First-principles data

C$_{6}$H$_{16}$Cl$_{2}$N$_{12}$O in Cmc2$_{1}$ was studied in r2SCAN+rVV10 shifted to the HSE06 gap, where its RI at 589 nm (along a) equals 1.86, its refractive index along the b axis at 589 nm equals 1.84 and its c-axis refractive index at 589 nm equals 1.58. Within r2SCAN, Ga$_{3}$RhLa$_{4}$ in Pmm2 is found to have a ρλ product along the least favorable axis of 36.7 ×10⁻¹⁶ Ω m² and a spin polarization P of the electric current of -7 %.